DFT results

tetragonal BaCdBiF(100) surface in No. 129, 6.9 Å thin film / GAM (remark: doubtful: it includes the strain energy of another functional's geometry) / surface energy 0.34 J/m2